First-principles data

We ran PET-OMAD-S (machine-learned potential) on GeRu2Zr [P4/mmm] and found that its volume is 15.0 Å³/atom.
When TiTaZnC [R3m] is calculated with PET-MAD-S 1.6 (machine-learned potential), the elastic stiffness coefficient c44 is 67.32 GPa, the ν_VRH is 0.284, the longitudinal acoustic velocity (polycrystalline average) is 5.138 km s⁻¹, the polycrystalline shear wave velocity is 2.822 km s⁻¹ and the elastic Debye temperature θ_D is 391.4 K.
When RhScTi [P4/nmm] is calculated with PET-OMAD-S (machine-learned potential), the volume is 17.0 Å³/atom.
When NiAs-type BaO is calculated with PBEsol, the volume is 19.9 Å³/atom.